With DFT (r2SCAN), we obtain for AuScY2C (space group P4/mmm) a ρλ figure of merit along the worst transport axis of 21.5 ×10⁻¹⁶ Ω m² and a spin polarisation of the current of 1 %.
Calculations on ScYSb (space group P4/nmm) with DFT (r2SCAN) yield a ρλ figure of merit along the worst transport axis of 57.8 ×10⁻¹⁶ Ω m² and a spin polarisation of the current of 3 %.
With DFT (r2SCAN), we obtain for Ca5Au3 (space group I4/mcm) a ρλ figure of merit along the worst transport axis of 26.2 ×10⁻¹⁶ Ω m².
Calculations on In8Au2Pt3 (space group Cmmm) with DFT (r2SCAN) yield a ρλ figure of merit along the worst transport axis of 16.5 ×10⁻¹⁶ Ω m².
With DFT (r2SCAN), we obtain for GaMoTi3 (space group Cmcm) a ρλ figure of merit along the worst transport axis of 23.8 ×10⁻¹⁶ Ω m².
Calculations on PdCr4V5 (space group P4/mmm) with DFT (r2SCAN) yield a ρλ figure of merit along the worst transport axis of 22.0 ×10⁻¹⁶ Ω m² and a spin polarisation of the current of -23 %.
Calculations on PtNiFe7Ta3 (space group P3m1) with DFT (r2SCAN) yield a ρλ figure of merit along the worst transport axis of 33.7 ×10⁻¹⁶ Ω m².
With DFT (r2SCAN), we obtain for Am4Cm6O19 (space group Cm) a ρλ figure of merit along the worst transport axis of 217 ×10⁻¹⁶ Ω m² and a spin polarisation of the current of 100 %.
Calculations on Ir4Rh5Ta4 (space group I4/m) with DFT (r2SCAN) yield a ρλ figure of merit along the worst transport axis of 20.0 ×10⁻¹⁶ Ω m².
With DFT (r2SCAN), we obtain for Ga3Rh2Ca2 (space group C2/m) a ρλ figure of merit along the worst transport axis of 32.7 ×10⁻¹⁶ Ω m².
With DFT (r2SCAN), we obtain for Rh3Sr2As2 (space group C2/m) a ρλ figure of merit along the worst transport axis of 168 ×10⁻¹⁶ Ω m².
Calculations on InAuZrMg (space group Pmmm) with DFT (r2SCAN) yield a ρλ figure of merit along the worst transport axis of 17.4 ×10⁻¹⁶ Ω m².
Calculations on CuFe3Sc2 (space group P63/mmc) with DFT (r2SCAN) yield a ρλ figure of merit along the worst transport axis of 18.4 ×10⁻¹⁶ Ω m² and a spin polarisation of the current of 45 %.
Calculations on Al4Mo3Ge2 (space group C2) with DFT (r2SCAN) yield a ρλ figure of merit along the worst transport axis of 47.7 ×10⁻¹⁶ Ω m².
With DFT (r2SCAN), we obtain for NiY2La (space group P4/mmm) a ρλ figure of merit along the worst transport axis of 17.3 ×10⁻¹⁶ Ω m².
With DFT (r2SCAN), we obtain for RuNiY6 (space group Pmc21) a ρλ figure of merit along the worst transport axis of 37.8 ×10⁻¹⁶ Ω m² and a spin polarisation of the current of 2 %.